Calculated properties

r2SCAN+D4 gives Y$_2$ONCl (space group I$\bar{4}$m2) a theoretical band gap of 1.43 eV.
DD-r2SCANH with spin-orbit coupling predicts that lutetium chloride (space group P6$_3$/m) has a theoretical band gap of 6.50 eV.